First-principles data

SevenNet-0 (machine-learned potential) gives lithium tantalate (Pnma, no. 62) an energy relative to the R3c phase of 116.7 meV/atom.